DFT results

| compound | symmetry | system | theory | remark | density of states within about 0.4 eV of the Fermi energy [states/eV per atom] |
|---|---|---|---|---|---|
| indium monoantimonide-IV | Cmcm | substitutional Na impurity at the In site (NaIn) (site 1 of 2), 1 of 12 replaced | PBEsol | doubtful | 0.374 |
| orthorhombic Cu3AsS4 | - | substitutional Pb impurity at the Cu site (PbCu) (site 1 of 2), 1 of 12 replaced | PBEsol | - | 0.247 |